DFT results

## LiSbSe2 in Pmmn
MACE-MPA-0 (machine-learned potential) results
cell volume per atom: 23.8 Å³ per atom

## Zr₄H₇O in P4̄3m, No. 215
DFT (PBE) results
lattice parameter a: 4.871 Å
calculated density: 5.574 g cm⁻³
average nearest-neighbor distance ⟨d_NN⟩: 2.107 Å
average nearest-neighbor distance around Zr (CN = 8): 2.109 Å